DFT results

When 3C-SiC (space group F-43m) doped with 1.5×10²¹ cm⁻³ In occupying 3.12% of the Si sites (periodically repeated neutral dopants, lattice constants fixed at the undoped r2SCAN values, no SOC) is calculated with DFT-r2SCAN (remark: not checked against measurements; its carriers are neither clearly free nor bound), the net magnetic moment per dopant is 0.71 Bohr magnetons, the spin magnetic moment at the In site is 0.04 Bohr magnetons and the magnetic moment on the atoms neighboring In is 0.18 Bohr magnetons.